Simulation summary

MACE-MPA-0+D3(BJ) (machine-learned potential) gives CdHgZn4Se6 in P3m1 a modulus of rigidity (Hill average) of 18.17 GPa, a Young's modulus (Voigt–Reuss–Hill average) of 49.39 GPa, an elastic constant C11 of 82.10 GPa, an elastic constant C12 of 47.71 GPa, an elastic constant C13 of 38.93 GPa and an elastic constant C33 of 113.9 GPa.
PET-MAD-S 1.6+D3(BJ) (machine-learned potential) predicts that HfSn2S4Se2 in #8 has a modulus of rigidity (Hill average) of 20.10 GPa, a Young's modulus (Voigt–Reuss–Hill average) of 50.41 GPa and a ν_VRH of 0.254.